First-principles data

Ti₅VC₃N₃ [P3m1]
functional: r2SCAN+SOC
electronic density of states near the Fermi level (within about 0.4 eV): 0.355 states/eV per atom

V3Pd6Zn2Cd [Cmmm]
functional: HSEsol
electronic density of states near the Fermi level (within about 0.4 eV): 0.438 states/eV per atom
excess enthalpy over a mechanical mixture of P4/mmm VPd₂Zn and P4/mmm VPd₂Cd: 13.59 meV per atom

ordered Ta₀.₅Nb₀.₅Co₂Al₃ [I4/mmm], (100)-plane biaxial strain: -1%
functional: r2SCAN+SOC
electronic density of states near the Fermi level (within about 0.4 eV): 0.479 states/eV per atom
E(ε) − E(0): 2.762 meV per atom
mean in-plane normal stress in the tension-positive convention: -3.397 GPa

CuIn2Sn2 [Fmm2]
functional: SOGGA
electronic density of states near the Fermi level (within about 0.4 eV): 0.453 states/eV per atom

BaCu [P63/mmc]
functional: DFT-r2SCAN
electronic density of states near the Fermi level (within about 0.4 eV): 0.757 states/eV per atom

Sc2RuIr [P4/mmm]
functional: DFT-PBEsol
electronic density of states near the Fermi level (within about 0.4 eV): 0.526 states/eV per atom
modulus of rigidity (Hill average): 78.71 GPa
Hill Young's modulus E_H: 204.8 GPa
highest zone-center phonon frequency of the computed cell: 295.2 cm⁻¹
excess enthalpy over a mechanical mixture of Pm3̄m ScIr and Pm3̄m ScRu: -39.47 meV per atom
ν (Hill average): 0.301

Pt2InF8 [C2/m]
functional: DFT-PBEsol
electronic density of states near the Fermi level (within about 0.4 eV): 0.266 states/eV per atom

ordered Al₁.₅Ga₀.₅NAs [Amm2]
functional: DFT-r2SCAN
electronic density of states near the Fermi level (within about 0.4 eV): 0.143 states/eV per atom